Calculated properties

DFT (r2SCAN) run on HfNi₂Pd (space group P4/mmm) finished: density of states at the Fermi level = 0.22 per eV per atom
r2SCAN+U+rVV10 run on C₂H₇FeO₈P (space group P2₁/c) finished: largest sphere-integrated spin magnetic moment = 3.48 μ_B, average spin splitting in the highest 1 eV of occupied states = 0.000 eV, splitting between spin-up and spin-down bands averaged over the bottom 1 eV of empty states = 0.004 eV, min E(other magnetic orders) − min E(altermagnetic orders) = 0.0 meV per magnetic atom
DFT (r2SCAN) run on TiRuSn (space group Pnma) finished: maximum ρλ over the transport axes = 30.7 ×10⁻¹⁶ Ω m², current spin polarization = 9 %
hybrid DFT (HSE06) run on Nb₃MoS₆ (space group P6₃22) finished: largest sphere-integrated Mo moment magnitude = 0.67 μ_B